Simulation summary

| compound | method | result |
|---|---|---|
| tungsten occupying one selenium site in a single layer of 2H-WSe2 in vacuum with both in-plane lattice constants reduced by 2% | dielectric-dependent range-separated hybrid r2SCAN | most stable charge with Fermi level in mid gap 0.00 e; highest stable charge 1 e; lowest stable charge -1 e |
| interstitial Cr inside the layer in free-standing monolayer 2H-MoTe2 | r2SCAN+rVV10 | most stable charge with Fermi level in mid gap 0.00 e |